Computed values

indium gallium zinc oxide in R3m, O vacancy, neutral defect at the Ga1In3-coordinated O site, ordered configuration by PBEsol (partly with r²SCAN force constants) + T-matrix (remark: not checked against measurements; the real, disordered material conducts heat much less well; a lower structure may have been missed; this charge state may not be the stable one) => resonant frequency of phonon–defect scattering 2.0 THz
adsorbate-free W(110) against non-crystalline Si3N4 with 4.3 NH2 and 4.3 NH per square nanometre, initial uptake of Hf(NO3)4 after the inhibitor acetylacetone (enol) (100 Pa; a layer with a one-molecule gap in each cell wherever it stays), at 10 Pa precursor by transition-state theory on optB88-vdW//r²SCAN+rVV10 (no better than guessing on published processes) (remark: r2SCAN+rVV10 missed its lab check on sticking probabilities; first steps on ideal surfaces, not a film's selectivity; one patch of a glass that a learned potential made; the slab has a lower form; this approach missed its lab check on selectivity; uptake on Si3N4 may be too high; uptake on W(110) may be too high) => log10 of the ratio of the uptake rate on W(110) to that on Si3N4 at 150 °C 0.0, log10 of the ratio of the uptake rate on W(110) to that on Si3N4 at 350 °C 15.3
amorphous Al2O3 network, one N2 molecule, one cell's bottleneck, 5 Al/5 O ring, center 0.79 Å from nearest undisplaced glass atom, min. contact N–Al 2.18 Å by transition-state theory on r²SCAN+rVV10 (remark: not checked against measurements; a learned potential made the glass; bonds of the glass change; for the intact gas, which may also react with the glass; a lower path may be missing; uncertain by an order of magnitude or more; a real film may be far more permeable) => decadic logarithm of the gas permeability coefficient in mol·m⁻¹·s⁻¹·Pa⁻¹ for that cell at infinite dilution and 25 °C -105.1, decadic logarithm of the gas permeability coefficient in mol·m⁻¹·s⁻¹·Pa⁻¹ for that cell at infinite dilution and 200 °C -72.0, decadic logarithm of the gas permeability coefficient in mol·m⁻¹·s⁻¹·Pa⁻¹ for that cell at infinite dilution and 400 °C -55.2
reaction 1/2 [CoCl2]2(g) + 6 SiH3Cl(g) → CoSi2(s) + 4 SiCl2(g) + 9 H2(g) by ωB97M(2) with measured sublimation enthalpies and rev-vdW-DF2's formation energy of the solid (remark: the same calculation in ωB97M-V missed its lab check) => enthalpy of reaction at 298 K 2.40 eV
gaseous AuCl(PF3), name: chloro(trifluorophosphine)gold by ωB97M-V//ωB97X-D3(BJ) (remark: not checked against measurements) => first vertical ionization energy 10.35 eV, ionization energy (adiabatic) 10.20 eV, EA_v 0.23 eV, adiabatic EA 0.97 eV, vertical detachment energy (VDE) of the anion 3.67 eV
amorphous In-Ga-Zn-O (In:Ga:Zn = 2:1:3), In atom (neighbours O at 1.99, 2.02, 2.12, 2.18 and 2.56 Å; nearest metal Zn at 3.20 Å; 2.36 Å from the defect) at an O vacancy (charge +2; the missing O was bonded to 1 In, 1 Ga and 2 Zn; nearest metals Zn at 2.1 Å, Zn at 2.1 Å, In at 2.4 Å, Ga at 2.6 Å and In at 3.0 Å) by r2SCAN (remark: not checked against measurements; a learned potential made the glass; without the cell's charged background, about 0.2 eV higher per unit of positive charge; with the core hole its sign may differ) => initial-state In 1s binding energy relative to the average for indium in the defect-free film -0.03 eV, In 1s BE shift (initial state only, same atom, defective minus pristine) 0.65 eV
phosphorus solute at the Σ5 (210)[001] coincidence-site-lattice symmetric tilt boundary in bcc molybdenum, solute concentration at the boundary of 1 atom/0.89 nm² by r2SCAN (remark: not checked against measurements) => surface segregation energy from a substitutional site in bulk Mo, solute left at its as-cleaved site (negative if bound) -3.11 eV
β-silicon nitride, hafnium substitutional on silicon (HfSi), total spin moment of 0 μB in the 0 charge state and 1 μB in the -1 charge state by HISS + one-dimensional multiphonon theory with HSE06 coupling (remark: near or past the s-wave limit, so it only shows fast capture; such values missed their lab check badly, and real capture can be far faster) => direct multiphonon electron capture cross-section at 300 K, charge state 0 1.7e-14 cm²
gaseous AlH(NH2)2, name: diamidohydridoaluminium by CCSD(T)//ωB97X-D3(BJ) (remark: not checked against measurements) => ionization energy (adiabatic) 9.25 eV
substitutional Pd on one Si site 3.1 Å below the Si-terminated C54-TiSi2(111) surface, c > b > a cell setting by rev-vdW-DF2 (remark: the clean surface is partly reconstructed) => perpendicular height of palladium measured from the outermost atoms of the clean surface -3.07 Å, distance of Pd from the ideal lattice position 0.05 Å, distance between Pd and the closest Si atom 2.52 Å, distance between Pd and the closest Ti atom 2.69 Å, net Bader charge of Pd -0.92 e, greatest distance moved by a host atom 0.18 Å
one O-for-Al substitution 2.3 Å deep in θ-CuAl2(001) with Al termination, O moves off-site on relaxation by r²SCAN+rVV10 on rescaled rev-vdW-DF2 geometries (remark: the same calculation in rev-vdW-DF2 missed its lab check on pure metals; metastable, as the impurity lies lower away from the site) => O_Al defect formation energy with chemical potentials from gas-phase H2O minus H2 for O and the elemental solid for Al -0.47 eV, energy of the impurity at this site relative to the same kind of site 4.7 Å deep (negative means more stable here) 0.10 eV
gas-phase reaction TiI2 → TiI + I by ωB97M(2)//PBE0-D3(BJ) => enthalpy of bond dissociation at 298 K 357.6 kJ/mol